Q: What does harmonic transition-state theory on RPBE//rev-vdW-DF2 give for MoF6* → MoF5* + F* on Mo(110) precovered with 3.6 CH3/nm² (slab area 1.12 × 10⁻¹⁴ cm² per cell) (remark: any barrier to entering the layer is left out; the saddle is mainly another motion than the bond's breaking; may be too fast, as any rise to the separated fragments isn't counted; further bonds break past the saddle)?
A: The log10 of the unblocked reaction probability per gas-surface encounter at 300 °C (no blocking by the layer) is 0.0.

Task: estimate the RPBE-D3//r2SCAN+rVV10 result for RuO4 on chlorinated rutile TiO2(110) (2.6 terminal Cl and 2.6 bridging Cl per nm²) (coverage 0.87 × 10¹⁴ cm⁻², molecular state) (remark: not checked against measurements; depends on the slab's thickness).
Answer: energy of adsorption, negative when adsorption is favorable -0.94 eV

Task: estimate the ωB97M-V/SMD//B3LYP-D4 result for the scission by HF(aq) with HCl(aq) of the Si–N bond in the Si(NH2)2(OH)-N(SiH3)2 cluster model of SiN_x (microsolvated by 3 additional H2O, c(preassociated etchant) = 1 mol/L, associative path) (remark: this method missed its lab check; the change with temperature is unreliable; probably overstates the barrier, as another protonated group would leave first; ωB97M-V's Si-N barriers are far below those from measured etch rates).
Answer: maximum Gibbs energy rise from the reactants or any minimum to a later transition state at 80 °C 60.6 kJ/mol and log10 of the per-bond transition state theory rate in s⁻¹ at 80 °C with 1 M preformed etchant complex 3.9

Task: estimate the rev-vdW-DF2//r2SCAN+rVV10 result for the reaction N(surface) + 3 HF(g) → 3 F(surface) + NH3(g) on GaN(0001), with three F for every four top Ga atoms, after replacing 1.9 N per nm² by 3 F each (periodic surface cell, 1.05 nm² in area) (remark: not checked against measurements; the polar slab has an unscreened field).
Answer: mean reaction energy between zero coverage and this coverage -2.33 eV and coverage-averaged reaction energy, 1.0 nm⁻² → this coverage -1.99 eV

Q: What does rev-vdW-DF2 give for the sublimation Ga2(C4H11OSi)2(CH2SiMe3)4(s) → Ga2(C4H11OSi)2(CH2SiMe3)4(g) (C4H11OSi has SMILES C[Si](C)(C)C[O-], CH2SiMe3 has SMILES C[Si](C)(C)[CH2-]) (molecular crystal, space group P-1, 2 formula units per primitive cell) (remark: this method missed its lab check on differences between like compounds; this functional's sublimation energies depend on the pseudopotentials)?
A: The static-lattice sublimation energy is 169.4 kJ/mol, the ΔH_subl at T = 298 K is 165.8 kJ/mol, the energy required to separate the crystal into isolated molecules frozen at their crystal geometry is 176.7 kJ/mol and the ΔE_intra (crystal conformation → relaxed gas-phase conformation) is -7.3 kJ/mol.

Q: What does r2SCAN-D4//ωB97X-D3(BJ) give for gaseous Cu(OH)(iPr-amd)⁺ (triplet, cation of: (N,N'-diisopropylacetamidinato)(hydroxo)copper) (remark: the singlet is spin-contaminated, so the true gap is probably about twice this)?
A: The relative electronic energy of the singlet (triplet = 0) is 0.11 eV.

Q: What does r2SCAN with a full core hole give for the mean spectrum of 8 random O atoms in a-InGaO (In:Ga = 1:5) (quenched structure 5, no defects, broadening of 1 eV, energy axis shifted so the ZnO peak matches experiment) (remark: such values missed their lab check; a learned potential made the glass)?
A: The O K-edge absorption onset at a cross section of 0.25 Mb is 532.67 eV, the centre of gravity of the oxygen K-edge X-ray absorption spectrum over 528–548 eV is 538.82 eV, the X-ray absorption peak energy Ep (O K edge, 1st of 2 peaks) is 534.5 eV and the absorption peak position E_peak at the O K edge (peak 2 of 2) is 537.8 eV.

Task: estimate the DFT-r2SCAN result for V_Ga near the SiO2/GaN(1-100) interface (depth in GaN = 0.6 Å relative to interface 2, first-shell neighbours 3×N, 1×O) (remark: one site in one model; includes a wider rearrangement of the stack; the carrier is trapped on other atoms nearby; not converged with the cell's size; the same calculation in HSE06 missed its lab check).
Answer: effective correlation energy U (negative for negative-U behavior), charge state +2 -0.38 eV, effective correlation energy U (negative for negative-U behavior), charge state +1 1.76 eV and effective correlation energy U (negative for negative-U behavior), charge state 0 0.92 eV